Simulation summary

DFT (PBEsol) predicts that low-temperature 4H-MnSrO3 (+1.5% (001) biaxial strain) (remark: not the ground state) has a net magnetic moment μ of 0.60 μB/atom.
PBE+U predicts that Fe3MnCo2O8 (R-3m) has a net magnetic moment μ of 0.93 μB/atom.
DFT (PBE) predicts that CoPtPdNi (Pm) (-0.5% biaxial strain in the (001) plane) has a density of electronic states g(E) within roughly 0.2 eV on either side of the Fermi level of 1.216 states/eV per atom, a spin polarization around the Fermi energy of -66.84 % and a largest local magnetic moment (spin contribution) of 1.904 μ_B.
PET-OMat-S (machine-learned potential) predicts that Mn6SSe4Te (P3m1) has a modulus of rigidity (Hill average) of 11.75 GPa, an E_Hill of 32.37 GPa, a stiffness matrix element C11 of 65.40 GPa, a stiffness matrix element C12 of 32.32 GPa, a stiffness matrix element C13 of 31.39 GPa and a stiffness matrix element C33 of 74.75 GPa.